Relaxed structures from a DFT study of an In dangling bond (backed by two As and one O) near the interface of Al2O3 on In-terminated InAs(001)

They can include metastable forms and reference structures, such as a clean host or a free molecule. Learned potentials proposed many of the starting structures, and made any amorphous part.

A reaction's end (Al62As40H2In48O104, charge +1, net moment 1 μB), relaxed in r2SCAN:
256
Lattice="12.2171 0 0 0 12.2171 0 -0.1269 -0.2775 28.9809" pbc="T T T"
In 3.41 5.55 0.082
O 10.414 10.273 0.125
In 5.853 2.511 0.201
In 2.667 0.09 0.401
In 6.486 8.809 0.436
In 9.373 12.134 0.632
In 12.075 9.063 0.759
As 1.547 4.345 1.505
H 6.731 3.865 1.552
As 4.607 7.433 1.61
As 10.945 1.559 1.844
As 10.533 7.216 1.785
As 7.875 4.825 1.879
As 7.598 10.678 1.896
As 4.418 1.347 1.965
As 1.562 10.569 1.978
In 0.092 5.912 3.203
In 9.299 3.028 3.309
In 2.988 3.084 3.343
In 3.161 8.966 3.307
In 9.17 9.001 3.263
In 6.107 6.147 3.397
In 6.097 12.126 3.46
In 0.057 12.164 3.468
As 7.691 1.499 4.819
As 1.562 7.467 4.795
As 10.692 10.537 4.828
As 1.587 1.488 4.931
As 4.607 4.517 4.853
As 10.796 4.496 4.88
As 7.652 7.609 4.921
As 4.591 10.529 4.899
In 0.017 9.003 6.349
In 6.118 2.955 6.388
In 3.059 6.003 6.421
In 9.184 5.999 6.364
In 3.071 12.098 6.407
In 9.158 12.095 6.354
In 0 2.935 6.456
In 6.126 9.075 6.483
As 4.603 1.407 7.919
As 10.653 1.398 7.919
As 7.638 4.489 7.9
As 10.689 7.505 7.914
As 1.51 10.566 7.88
As 1.524 4.469 7.951
As 4.602 7.509 7.954
As 7.641 10.625 7.966
In 3.035 2.905 9.448
In 9.117 2.936 9.441
In 9.139 9.016 9.449
In 3.075 9.088 9.415
In -0.042 12.063 9.418
In 6.098 -0.088 9.518
In 12.15 5.935 9.477
In 6.103 5.95 9.495
As 1.549 7.493 10.842
As 1.456 1.391 10.957
As 7.606 1.472 11.033
As 4.565 4.384 10.995
As 10.618 4.397 11.046
As 7.622 7.488 11.008
As 10.668 10.546 10.953
As 4.527 10.615 11.015
In 2.982 5.95 12.408
In 0.056 8.991 12.362
In 2.981 -0.049 12.543
In 6.035 9.003 12.5
In 9.134 12.085 12.465
In 12.124 2.812 12.563
In 6.035 2.905 12.642
In 9.136 5.98 12.598
As 4.404 7.497 13.936
As 10.844 7.497 13.908
As 7.505 10.655 13.925
As 1.438 4.439 13.973
As 1.425 10.57 13.971
As 10.669 1.218 14.176
As 4.472 1.376 14.204
As 7.491 4.525 14.183
In 9.186 9.128 15.164
In 8.755 2.546 15.349
In 3.184 3.27 15.505
In 2.917 9.123 15.535
In -0.015 5.929 15.555
In 5.764 5.982 15.645
H 8.235 7.679 15.641
In 11.994 11.649 15.716
In 5.877 11.842 15.708
O 7.177 1.299 15.989
O 4.715 10.071 16.149
O 10.977 9.882 16.264
O 4.015 4.993 16.488
O 10.927 5.139 16.866
O 6.368 7.543 16.929
O 1.387 6.709 16.99
O 1.168 0.06 17.215
O 3.749 7.687 17.206
Al 5.14 8.747 17.244
O 2.342 2.629 17.313
O 8.242 9.799 17.268
O 8.882 2.652 17.398
Al 3.025 6.066 17.547
O 1.72 9.619 17.483
O 9.707 7.729 17.637
Al 7.919 8.061 17.62
O 11.412 1.754 17.746
Al 7.216 1.344 17.759
O 8.125 5.335 17.789
Al 9.769 5.955 17.794
O 5.968 0.061 17.928
Al 0.884 1.679 17.884
Al 10.721 9.185 17.857
Al 1.314 8.064 18.141
O 8.613 0.446 18.439
Al 1.826 11.138 18.389
Al 8.155 3.774 18.536
Al 8.625 10.937 18.533
Al 9.937 1.742 18.674
O 6.657 2.788 18.699
O 5.652 9.607 18.651
O 10.39 10.654 18.793
Al 2.874 3.145 18.946
O 2.577 4.894 18.945
O 11.972 8.452 18.928
Al 5.067 11.237 19.002
O 3.385 11.461 18.969
O 7.506 7.703 19.342
O 5.481 5.145 19.416
O 2.339 7.375 19.388
O 1.534 2.118 19.549
O 9.926 5.884 19.552
O 9.143 3.035 19.826
Al 6.334 6.507 19.94
O 0.743 11.512 19.877
Al 5.719 3.537 20.011
O 8.019 10.196 19.971
O 4.151 2.651 20.088
Al 11.15 11.51 20.135
Al 6.539 9.16 20.229
O 10.582 0.937 20.273
O 11.482 3.383 20.437
Al 1.899 5.73 20.421
O 0.16 6.176 20.378
O 5.237 7.826 20.443
Al 11.068 5.024 20.544
Al 11.621 7.839 20.589
Al 3.522 7.919 20.567
O 5.54 10.835 20.776
Al 9.031 6.588 20.95
Al 0.77 2.782 20.98
O 9.88 8.126 21.049
Al 10.03 2.387 21.315
O 7.41 6.064 21.305
O 2.981 9.43 21.277
Al 1.502 -0.071 21.403
O 1.652 4.219 21.511
O 3.074 6.513 21.545
Al 8.889 9.732 21.459
O 10.569 10.535 21.514
O 6.538 3.602 21.561
O 3.247 0.115 21.658
Al 4.144 1.719 21.696
O 5.831 1.165 21.774
O 10.041 5.399 21.948
Al 4.079 10.707 21.895
O 0.312 8.275 21.987
O 7.351 8.779 21.974
O 0.788 1.4 22.069
O 8.717 1.646 22.269
Al 6.555 11.832 22.291
O 8.212 11.163 22.369
O 0.825 10.928 22.473
Al 1.672 9.337 22.566
Al 7.066 2.32 22.727
Al 6.963 5.08 22.718
O 3.551 2.82 22.919
O 10.969 2.978 22.893
Al 4.002 6.44 23.022
O 5.209 5.164 23.099
Al 11.395 10.753 23.078
O 5.318 10.966 23.189
Al 1.563 4.478 23.306
O 4.87 7.894 23.338
Al 8.946 0.222 23.4
O 0.208 5.583 23.396
Al 6.599 8.126 23.45
O 10.819 0.214 23.475
O 8.021 3.901 23.527
Al 12.034 1.666 23.6
Al 10.707 4.908 23.565
O 2.961 10.335 23.634
O 7.167 0.644 23.82
Al 0.024 7.425 23.781
O 1.784 8.157 23.875
Al 4.586 3.738 23.962
O 7.3 6.544 24.002
O 2.813 5.531 24.062
O 11.462 9.352 24.151
O 5.941 2.681 24.278
O 0.972 3.137 24.309
O 10.505 6.67 24.277
Al 4.195 11.258 24.456
O 6.706 9.078 25.034
O 8.928 11.42 24.956
O 4.297 0.616 25.116
Al 2.667 9.104 25.102
O 0.62 0.826 25.163
Al 8.357 3.598 25.198
O 10.102 4.096 25.194
Al 6.391 1.258 25.343
O 4.365 4.494 25.638
Al 7.543 10.517 25.625
O 0.249 7.488 25.726
Al 3.29 5.918 25.759
Al 7.316 6.252 25.772
O 3.583 7.689 25.838
O 4.209 10.088 25.788
Al 1.178 2.384 25.877
Al 11.883 9.255 25.889
O 8.065 2.014 25.957
Al 10.482 6.838 26.014
O 1.384 10.049 25.972
O 7.127 4.5 26.152
Al 5.25 8.409 26.172
O 6.393 11.749 26.199
Al 0.7 11.689 26.327
O 11.351 10.919 26.394
Al 9.749 11.499 26.513
O 8.876 6.332 26.602
O 5.96 6.887 26.61
Al 3.914 1.319 26.658
O 2.615 2.38 26.795
Al 5.562 3.968 26.772
Al 10.85 4.03 26.807
O 10.492 8.439 26.812
O 5.502 2.145 26.872
O -0.076 2.885 27.036
O 2.234 5.654 27.14
O 11.414 5.667 27.136
O 8.516 10.294 27.108
Al 5.082 10.961 27.105
Al 0.734 6.63 27.23
Al 8.694 2.015 27.647
O 9.728 0.58 27.66
O 5.569 9.408 27.699
O 4.053 -0.057 27.818
O 9.499 3.603 27.845
O 1.107 0.182 27.87
Al 9.322 9.016 28.003
O 5.042 4.197 28.445
O 0.916 7.76 28.474
In 8.903 5.783 28.707
O 8.201 7.859 28.714
O 7.622 1.58 28.934
In 0.414 1.998 28.936

A reaction's end (Al62As40H2In48O104, charge +1, net moment 1 μB), relaxed in r2SCAN:
256
Lattice="12.2171 0 0 0 12.2171 0 -0.1269 -0.2775 28.9809" pbc="T T T"
In 3.396 5.572 0.069
O 10.417 10.283 0.135
In 5.839 2.524 0.178
In 2.674 0.126 0.388
In 6.48 8.815 0.446
In 9.376 12.139 0.636
In 12.095 9.069 0.735
H 6.74 3.86 1.54
As 1.551 4.358 1.51
As 4.603 7.436 1.612
As 10.55 7.231 1.782
As 10.942 1.562 1.854
As 7.87 4.827 1.886
As 7.6 10.687 1.9
As 4.43 1.36 1.963
As 1.574 10.584 1.957
In 0.099 5.926 3.206
In 9.304 3.04 3.316
In 2.997 3.094 3.34
In 3.16 8.982 3.301
In 9.18 9.008 3.259
In 6.105 6.149 3.4
In 6.107 12.141 3.461
In 0.065 12.162 3.463
As 7.7 1.509 4.824
As 1.572 7.479 4.795
As 10.698 10.543 4.829
As 1.592 1.494 4.924
As 4.611 4.522 4.859
As 10.805 4.508 4.881
As 7.656 7.616 4.915
As 4.597 10.54 4.894
In 6.126 2.963 6.392
In 3.064 6.012 6.423
In 9.189 6.01 6.362
In 0.024 9.01 6.35
In 3.077 12.107 6.403
In 9.167 12.102 6.355
In 0.009 2.942 6.452
In 6.133 9.084 6.477
As 4.61 1.412 7.919
As 10.662 1.408 7.917
As 7.648 4.498 7.9
As 10.696 7.513 7.916
As 1.518 10.574 7.878
As 1.53 4.476 7.951
As 4.611 7.519 7.952
As 7.647 10.632 7.964
In 3.042 2.912 9.447
In 9.125 2.944 9.443
In 9.147 9.026 9.449
In 3.083 9.097 9.414
In -0.033 12.074 9.414
In 6.106 -0.082 9.519
In 12.156 5.941 9.478
In 6.113 5.961 9.493
As 1.558 7.5 10.839
As 10.673 10.562 10.95
As 1.465 1.397 10.958
As 7.614 1.479 11.034
As 4.58 4.388 10.989
As 7.632 7.497 11.008
As 4.535 10.623 11.017
As 10.626 4.403 11.05
In 2.999 5.956 12.398
In 0.064 9.007 12.351
In 9.146 -0.117 12.471
In 2.991 -0.04 12.546
In 6.048 9.013 12.5
In 12.133 2.815 12.566
In 6.045 2.913 12.645
In 9.14 5.985 12.601
As 4.416 7.503 13.928
As 10.853 7.512 13.893
As 7.514 10.669 13.926
As 1.463 4.438 13.963
As 1.431 10.579 13.971
As 10.675 1.23 14.189
As 4.477 1.388 14.21
As 7.495 4.53 14.19
In 9.188 9.126 15.156
In 8.768 2.566 15.372
In 3.188 3.275 15.526
In -0.001 5.932 15.518
In 2.926 9.128 15.526
In 5.754 5.979 15.648
H 8.212 7.684 15.607
In 11.998 11.65 15.719
In 5.884 11.856 15.707
O 7.183 1.314 16.01
O 4.727 10.077 16.139
O 10.975 9.888 16.262
O 4.012 4.998 16.515
O 10.876 5.113 16.746
O 6.37 7.529 16.944
O 1.373 6.692 16.99
O 1.165 0.056 17.228
O 3.75 7.69 17.165
Al 5.145 8.744 17.227
O 2.356 2.609 17.331
O 8.253 9.786 17.272
O 8.901 2.656 17.421
O 1.715 9.612 17.479
Al 3.016 6.079 17.574
O 9.708 7.714 17.598
Al 7.923 8.05 17.62
Al 9.764 5.933 17.727
Al 7.219 1.341 17.778
O 11.423 1.751 17.788
O 8.113 5.324 17.78
Al 10.71 9.181 17.849
O 5.975 0.054 17.942
Al 0.895 1.67 17.916
Al 1.302 8.056 18.127
Al 1.82 11.126 18.393
O 8.618 0.445 18.45
Al 8.623 10.936 18.531
Al 8.163 3.775 18.554
O 5.667 9.595 18.635
Al 9.941 1.742 18.7
O 6.676 2.778 18.735
O 10.386 10.648 18.796
O 11.966 8.444 18.915
Al 2.899 3.126 18.957
O 2.584 4.868 18.961
Al 5.065 11.216 18.996
O 3.385 11.445 18.958
O 2.37 7.346 19.334
O 7.535 7.675 19.353
O 5.487 5.113 19.458
O 9.96 5.868 19.477
O 1.557 2.115 19.583
O 9.141 3.034 19.855
Al 6.329 6.493 19.944
O 0.736 11.508 19.885
O 8 10.197 19.963
O 4.183 2.626 20.093
Al 5.754 3.52 20.063
Al 11.142 11.506 20.14
Al 6.531 9.148 20.223
O 10.558 0.928 20.305
O 0.18 6.171 20.348
O 11.496 3.381 20.43
Al 1.901 5.697 20.427
O 5.231 7.815 20.407
Al 11.08 5.025 20.519
Al 3.515 7.902 20.545
Al 11.607 7.819 20.57
Al 9.016 6.603 20.838
O 5.514 10.78 20.78
Al 0.774 2.783 21.012
O 9.862 8.14 20.977
Al 10.025 2.39 21.34
O 7.418 6.067 21.292
O 2.938 9.396 21.264
Al 1.485 -0.087 21.42
Al 8.892 9.722 21.439
O 3.066 6.504 21.522
O 10.566 10.524 21.513
O 3.239 0.065 21.646
O 6.622 3.576 21.615
O 1.645 4.22 21.57
O 5.848 1.078 21.685
Al 4.151 1.64 21.65
O 10.055 5.482 21.87
Al 4.046 10.643 21.917
O 0.266 8.261 21.983
O 7.326 8.798 21.969
O 0.786 1.389 22.088
O 8.7 1.684 22.342
O 8.228 11.161 22.348
Al 6.542 11.727 22.252
O 0.808 10.911 22.486
Al 6.995 2.165 22.64
Al 1.631 9.307 22.556
Al 7.035 5.127 22.746
O 3.702 2.715 22.921
O 10.943 2.959 22.876
Al 3.997 6.423 22.994
O 5.235 5.171 23.052
Al 11.373 10.747 23.083
O 5.309 10.91 23.185
Al 1.434 4.554 23.346
O 4.822 7.912 23.27
Al 8.928 0.21 23.415
O 0.067 5.603 23.418
Al 6.544 8.167 23.444
O 10.798 0.204 23.482
Al 12.01 1.675 23.608
O 8.38 4.295 23.57
Al 10.429 4.929 23.569
O 2.963 10.33 23.623
O 7.105 0.578 23.792
Al -0.068 7.422 23.78
Al 4.681 3.723 23.91
O 1.727 8.165 23.888
O 2.775 5.55 24.036
O 7.225 6.616 24.026
O 6.168 2.778 24.21
O 11.414 9.339 24.152
O 0.964 3.144 24.309
O 10.379 6.695 24.305
Al 4.201 11.265 24.453
O 6.651 9.103 25.044
O 8.899 11.423 24.966
O 4.369 0.649 25.064
Al 2.649 9.109 25.088
O 0.599 0.836 25.167
Al 8.381 3.621 25.177
Al 6.429 1.267 25.332
O 10.151 4.042 25.271
O 4.396 4.499 25.572
Al 7.522 10.517 25.645
Al 3.29 5.913 25.721
O 0.194 7.468 25.721
Al 7.314 6.271 25.779
O 3.59 7.693 25.807
O 4.178 10.121 25.805
O 8.099 2.017 25.928
Al 1.173 2.392 25.878
Al 11.859 9.25 25.888
Al 10.466 6.832 26.041
O 1.359 10.046 25.961
O 7.136 4.51 26.14
Al 5.238 8.412 26.199
O 6.399 11.765 26.224
Al 0.682 11.69 26.323
O 11.333 10.919 26.386
Al 9.733 11.497 26.519
Al 3.941 1.343 26.608
O 8.861 6.336 26.64
O 5.955 6.891 26.642
O 2.637 2.388 26.75
O 5.523 2.184 26.806
Al 5.566 4.007 26.758
O 10.488 8.438 26.845
Al 10.87 4.021 26.864
O -0.039 2.892 27.082
O 2.238 5.656 27.109
O 8.507 10.284 27.115
Al 5.077 10.98 27.113
O 11.405 5.672 27.184
Al 0.73 6.626 27.221
Al 8.698 2.024 27.639
O 9.718 0.578 27.664
O 5.549 9.422 27.713
O 4.064 -0.008 27.796
O 1.102 0.181 27.861
O 9.516 3.594 27.904
Al 9.317 9.018 28.026
O 5.019 4.204 28.422
O 0.946 7.763 28.456
In 8.909 5.781 28.727
O 8.199 7.865 28.745
O 7.598 1.585 28.9
In 0.422 1.992 28.965

A reaction's end (Al62As40H2In48O104, charge +1, net moment 1 μB), relaxed in r2SCAN:
256
Lattice="12.2171 0 0 0 12.2171 0 -0.1269 -0.2775 28.9809" pbc="T T T"
In 3.286 5.429 0.007
O 10.122 10.032 0.019
In 2.692 0.168 0.321
In 11.931 9.028 0.445
In 8.947 6.122 0.528
In 6.301 8.726 0.486
In 6.166 2.956 0.573
In 9.193 11.858 0.611
As 1.385 4.171 1.43
As 4.439 7.304 1.631
As 1.45 10.559 1.758
As 10.729 1.32 1.901
As 4.409 1.479 1.856
As 10.643 7.398 2.043
As 7.395 10.587 1.979
As 7.549 4.552 2.091
In 0.082 5.785 3.212
In 2.998 8.952 3.184
In 2.859 3.004 3.32
In 9.161 2.922 3.354
In 9.058 9.026 3.368
In 0.021 12.037 3.429
In 5.898 12.142 3.429
In 5.911 6.024 3.457
As 1.501 7.423 4.779
As 1.482 1.408 4.922
As 7.562 1.402 4.86
As 4.41 4.441 4.923
As 10.715 4.413 4.868
As 7.518 7.532 4.914
As 4.439 10.48 4.852
As 10.62 10.532 4.893
In 9.104 5.954 6.331
In 12.158 8.937 6.341
In 6.02 2.918 6.392
In 6.021 9.053 6.438
In 2.984 12.05 6.406
In 9.071 12.068 6.402
In 12.14 2.882 6.453
In 2.954 5.996 6.468
As 4.521 1.359 7.927
As 10.58 1.379 7.947
As 7.569 4.452 7.89
As 10.611 7.449 7.907
As 1.433 10.516 7.883
As 1.433 4.428 7.967
As 4.536 7.495 7.964
As 7.546 10.572 7.968
In 9.082 8.987 9.444
In 3.021 9.078 9.434
In 12.124 12.041 9.424
In 2.98 2.885 9.457
In 9.057 2.932 9.464
In 6.059 5.94 9.489
In 12.075 5.905 9.496
In 6.041 12.105 9.529
As 1.496 7.468 10.837
As 10.612 10.531 10.947
As 1.414 1.366 10.965
As 7.553 1.455 11.04
As 4.535 4.364 10.984
As 7.585 7.466 11.013
As 4.481 10.602 11.033
As 10.566 4.379 11.078
In 2.964 5.947 12.399
In 0.032 9.005 12.361
In 6.022 9.006 12.514
In 9.108 12.091 12.481
In 2.96 -0.046 12.574
In 12.102 2.802 12.586
In 9.102 5.985 12.632
In 6.013 2.911 12.661
As 4.387 7.496 13.917
As 10.842 7.499 13.898
As 7.492 10.661 13.938
As 1.446 4.428 13.967
As 1.409 10.567 13.981
As 10.652 1.217 14.192
As 4.452 1.396 14.223
As 7.461 4.534 14.201
In 9.205 9.154 15.177
In 8.777 2.595 15.384
In 3.185 3.299 15.549
In 0.016 5.945 15.536
In 2.925 9.132 15.55
H 8.258 7.688 15.617
In 5.732 6.004 15.666
In 12.003 11.672 15.748
In 5.882 11.885 15.732
O 7.197 1.333 16.007
O 4.738 10.091 16.113
O 11.001 9.892 16.265
O 4.009 5.02 16.53
O 10.887 5.112 16.743
O 6.404 7.564 16.912
O 1.394 6.721 16.987
O 3.793 7.705 17.129
O 1.187 0.068 17.228
Al 5.177 8.775 17.215
O 2.38 2.612 17.347
O 8.312 9.802 17.268
O 8.927 2.67 17.427
O 1.741 9.625 17.482
Al 3.036 6.115 17.612
O 9.745 7.721 17.597
Al 7.958 8.064 17.609
Al 9.793 5.942 17.738
Al 7.253 1.365 17.78
O 11.45 1.764 17.782
O 8.142 5.336 17.795
O 6.001 0.083 17.941
Al 0.92 1.678 17.936
Al 10.733 9.193 17.861
Al 1.319 8.073 18.138
O 8.652 0.462 18.446
Al 1.852 11.142 18.397
Al 8.667 10.956 18.534
Al 8.203 3.788 18.575
O 5.716 9.635 18.608
Al 9.976 1.753 18.714
O 6.711 2.798 18.736
O 10.43 10.67 18.801
O 11.993 8.462 18.924
O 3.423 11.474 18.924
Al 2.927 3.133 18.972
O 2.602 4.872 18.962
Al 5.099 11.243 19.005
O 2.438 7.351 19.293
O 7.562 7.703 19.327
O 5.511 5.136 19.438
O 10.005 5.875 19.482
O 1.583 2.124 19.598
O 9.193 3.043 19.863
Al 6.367 6.513 19.92
O 0.779 11.528 19.884
O 8.037 10.221 19.957
O 4.221 2.644 20.094
Al 5.787 3.548 20.058
Al 6.565 9.17 20.208
Al 11.186 11.517 20.16
O 10.608 0.943 20.309
O 0.228 6.19 20.335
Al 1.936 5.693 20.433
O 5.261 7.837 20.355
O 11.541 3.399 20.467
Al 11.128 5.047 20.536
Al 3.553 7.921 20.546
Al 11.636 7.832 20.579
Al 9.063 6.621 20.842
O 5.543 10.791 20.773
Al 0.821 2.798 21.042
O 9.891 8.167 20.957
O 2.97 9.428 21.237
O 7.46 6.085 21.261
Al 1.534 -0.056 21.42
Al 10.088 2.405 21.366
Al 8.925 9.743 21.438
O 3.087 6.52 21.503
O 10.606 10.54 21.531
O 3.291 0.09 21.625
O 6.689 3.595 21.583
O 1.709 4.23 21.576
O 5.92 1.096 21.663
Al 4.219 1.652 21.65
O 10.119 5.539 21.878
O 7.352 8.818 21.942
Al 4.084 10.657 21.936
O 0.303 8.286 21.974
O 0.829 1.404 22.108
O 8.274 11.181 22.347
Al 6.595 11.751 22.251
O 8.765 1.69 22.351
Al 1.662 9.344 22.522
O 0.844 10.941 22.473
Al 7.069 2.187 22.611
Al 7.084 5.159 22.73
O 3.823 2.712 22.942
O 10.991 2.982 22.92
O 5.276 5.182 22.999
Al 4.029 6.424 22.966
Al 11.42 10.773 23.106
O 4.824 7.936 23.16
O 5.361 10.946 23.181
Al 8.981 0.215 23.447
Al 1.5 4.584 23.358
O 0.131 5.623 23.413
Al 6.536 8.169 23.393
O 10.853 0.227 23.509
O 8.468 4.353 23.521
Al 10.445 4.979 23.592
O 3.018 10.403 23.603
Al 12.073 1.706 23.651
O 7.156 0.593 23.794
Al 0.019 7.439 23.8
Al 4.788 3.746 23.919
O 1.795 8.233 23.852
O 2.842 5.579 24.041
O 7.229 6.633 23.983
O 6.341 2.866 24.19
O 11.497 9.377 24.183
O 1.073 3.147 24.279
O 10.473 6.744 24.303
Al 4.262 11.328 24.455
O 8.942 11.353 24.947
O 6.58 9.094 24.975
O 4.494 0.705 25.067
Al 8.348 3.639 25.124
Al 2.689 9.179 25.071
O 0.649 0.901 25.235
Al 6.493 1.296 25.337
O 10.083 4.146 25.336
Al 7.499 10.482 25.538
O 4.51 4.532 25.553
Al 3.405 5.954 25.721
O 0.369 7.521 25.696
Al 7.339 6.42 25.775
O 3.586 7.752 25.779
O 4.221 10.166 25.788
O 8.18 2.021 25.902
Al 1.32 2.465 25.88
Al 12.003 9.277 25.904
Al 10.473 6.915 26.035
O 1.454 10.147 26.014
O 7.271 4.64 26.161
Al 5.219 8.444 26.181
O 6.461 11.75 26.229
O 11.404 10.922 26.416
Al 0.7 11.781 26.409
O 8.768 7.133 26.496
Al 9.724 11.193 26.538
Al 4.107 1.409 26.642
O 5.869 6.881 26.572
O 5.657 2.259 26.731
O 2.77 2.401 26.755
Al 5.68 4.062 26.773
Al 10.906 4.038 26.87
O 8.448 9.983 26.931
O 0.177 3.118 27.023
O 10.761 8.446 26.976
O 2.296 5.64 27.056
O 11.408 5.717 27.078
Al 5.123 10.991 27.12
Al 0.768 6.595 27.173
Al 8.737 1.794 27.602
O 9.555 0.237 27.695
O 5.52 9.41 27.728
O 4.056 -0.015 27.753
Al 9.107 8.585 27.769
O 0.967 0.353 27.995
O 10.054 2.918 27.951
H 9.084 5.042 28.036
O 5.033 4.266 28.406
O 0.986 7.568 28.557
In 11.928 2.022 28.797
O 7.571 1.539 28.854
O 8.028 7.74 28.943
